Simulation summary

According to DFT (LDA), B2 BeCo has a net magnetic moment of 0.16 μB/atom.
At the DFT (r2SCAN) level, FeCrO3 in R32 shows a net magnetic moment of 0.00 μB/atom.
At the PBE+U level, Rb3CoNiO4 in Cmcm shows a net magnetic moment of 0.22 μB/atom.
At the DFT (PBEsol) level, NbFe$_{3}$ in Fm-3m, No. 225 (in the unit cell of NbW$_{3}$) shows a net magnetic moment of 1.55 μB/atom.
According to DFT (PBE), VW$_{2}$MoS$_{8}$ in P3m1, No. 156 (external pressure of 0.5 GPa) has a net magnetic moment of 0.06 μB/atom.
At the DFT (r2SCAN) level, AgVOF$_{4}$ in P2$_{1}$/c, No. 14 shows a net magnetic moment of 0.00 μB/atom.
According to AM05, CuFePt2F12 in P-1 (-2.25% uniaxial strain along [100], other dimensions held) has a net magnetic moment of 0.31 μB/atom.
According to PBE+U, GdY$_{4}$Zn$_{5}$ in P4/mmm, No. 123 has a net magnetic moment of 0.00 μB/atom.
At the RPBE level, VGe$_{3}$ in Pm-3n, No. 223 shows a net magnetic moment of 0.41 μB/atom.
According to rev-vdW-DF2, ZnMn$_{2}$Te$_{4}$ in Fd-3m, No. 227 (under biaxial strain of +1.6% in the (110) plane) has a net magnetic moment of 1.12 μB/atom.
According to DFT (PBEsol), PdCo2 in P63/mmc has a net magnetic moment of 1.33 μB/atom.
According to DFT (PBEsol), Mn3PtN in R-3m (+2% biaxial strain in the (10-10) plane) has a net magnetic moment of 0.00 μB/atom.